| compound | case | functional | remark | ⁶⁷Zn NQCC (C_Q) [MHz] | ηQ |
|---|---|---|---|---|---|
| InGaZnO4 (amorphous, low density, 5.24 g/cm³) | Zn atom (with a share of the trapped electrons; neighbours O at 1.89 and 1.95 Å; nearest metal Zn at 2.56 Å; 1.77 Å from the defect) at an O vacancy with one H 3.7 Å away (charge -1; as H on metal; the missing O was bonded to 1 In and 2 Zn; the metals nearest to the vacant site are In at 1.7 Å, Zn at 1.8 Å, Zn at 1.9 Å, Zn at 2.5 Å and Zn at 3.2 Å) | HSE06 on r2SCAN geometries | such values missed their lab check; a learned potential made the glass; metals trap two of the electrons, and in HSE06 such forms are almost never as stable as charge +1 | 47.5 | 0.36 |